Computed values

## 4H-SiC (space group P63mc), F on C's site next to a vacancy of Si, 4H polytype, charge -2, spin 1/2, on the hexagonal site of Si and the quasi-cubic site of C, about C1 symmetry, nucleus: C with 3 Si at 1.79 to 1.80 Å, 3.38 Å from the atom with the most spin
HSE06 results
¹³C hyperfine tensor eigenvalue with the smallest absolute value: 16.8 MHz
¹³C hyperfine principal value A2 (intermediate in magnitude): 17.1 MHz
largest-magnitude principal value of the ¹³C hyperfine tensor: 31.1 MHz
core polarisation term of the ¹³C isotropic HFCC: -4.85 MHz